First-principles data

atomic F adsorbed on amorphous SiO2 with 4.1 Si-CH3 per nm², coverage 0.69 per nm² by r²SCAN+rVV10 (remark: one small patch, and a learned potential made the glass; at best metastable, as a reacted form is lower in r2SCAN+rVV10) → shortest bond from adsorbate F to surface Si 1.60 Å
atomic F adsorbed on Si-terminated TaSi2(10-12) by rev-vdW-DF2 → shortest bond from adsorbate F to surface Si 1.63 Å